DFT results

[r²SCAN] wurtzite gallium nitride (P6₃mc, No. 186), substitutional As on the N site (AsN), charge-neutral: distance from As to Ga (the 3 nearest Ga) = 2.25 Å, stretching force constant between As and Ga (the 3 nearest Ga) = 13.0 eV/Å², distance from As to Ga (the 4th nearest Ga) = 2.26 Å, stretching force constant between As and Ga (the 4th nearest Ga) = 12.1 eV/Å²
[HSE06] zinc-blende GaP (F-43m), As on P's site, neutral: distance from As to Ga (the 4 nearest Ga) = 2.42 Å, stretching force constant between As and Ga (the 4 nearest Ga) = 7.0 eV/Å²
[HSE06] monoclinic gallium oxide, substitutional As on the O site (AsO), -1 charged defect at the triply coordinated O position with two Ga neighbors on tetrahedral sites, As shifts off-site during optimization: distance from As to Ga (the 3 nearest Ga among the neighbors of As and of its starting site) = 2.24 Å, stretching force constant between As and Ga (the 3 nearest Ga among the neighbors of As and of its starting site) = 14.1 eV/Å²